DFT results

r²SCAN gives monazite PrPO4 an electron effective mass of 1.70 m_e.